We ran r2SCAN on the CeRuAl (210) surface [Pnma] (remark: perhaps lowered by a distortion) and found that its specific surface energy is 1.20 J/m^2.
When the Mg2ZrIr3 (010) surface [Cmmm] is calculated with r2SCAN, the specific surface energy is 2.06 J/m^2.
We ran r2SCAN+U on the ZnMnSi2O6 (010) surface [P21/c] (remark: perhaps lowered by a distortion) and found that its specific surface energy is 1.31 J/m^2.
We ran r2SCAN+rVV10 on the ordered CdSiSb0.5As1.5 (210) surface [C2] and found that its specific surface energy is 0.74 J/m^2.
When the (001) surface of Co2Te3O8 [C2/c] is calculated with r2SCAN+rVV10, the specific surface energy is 0.60 J/m^2.
When the (121) surface of NdVO3 [Pnma] is calculated with r2SCAN, the specific surface energy is 1.37 J/m^2.
We ran r2SCAN on the FeCo4Ga (10-12) surface [P3m1] and found that its specific surface energy is 2.13 J/m^2.
We ran r2SCAN on the CrCd4In7Sn4As16 (114) surface [I-4] and found that its specific surface energy is 0.58 J/m^2.
When the Sr17Cu18HgP18 (11-21) surface [P-3m1] is calculated with r2SCAN (remark: perhaps lowered by a distortion), the specific surface energy is 0.93 J/m^2.
When the schafarzikite-type NiSb2O4 (100) surface is calculated with r2SCAN+U, the specific surface energy is 0.49 J/m^2.
We ran PBEsol on the Ca23ZnSn4O32 (001) surface [Cmmm] and found that its specific surface energy is 0.72 J/m^2.
We ran LDA on the (10-10) surface of Ti3AlC2 [P63/mmc] and found that its specific surface energy is 2.45 J/m^2.